Compound; Space group; Case; Functional; Remark; Result
Y3Pt2AuZn3; P-62m; -; hybrid DFT (HSE06); -; electronic density of states near the Fermi level (within about 0.2 eV) 0.565 states/eV per atom
Rh6CuAl5; Cmmm; (010) surface, 18.8 Å film; hybrid DFT (HSE06); -; electronic density of states near the Fermi level (within about 0.2 eV) 0.240 states/eV per atom
Mg2 Ni1 Y1; Cmcm; (010) face, 9.9 Å slab; r²SCAN+rVV10; doubtful: it includes the strain energy of another functional's geometry; surface energy per unit area 1.08 J m-2
D022 TaPd3; I4/mmm; -; HISS; -; electronic density of states near the Fermi level (within about 0.4 eV) 0.259 states/eV per atom